Computed values

Within HSE06, HgO2 [C2/m] is found to have a theoretical smallest direct band-gap energy E_g,dir of 2.79 eV.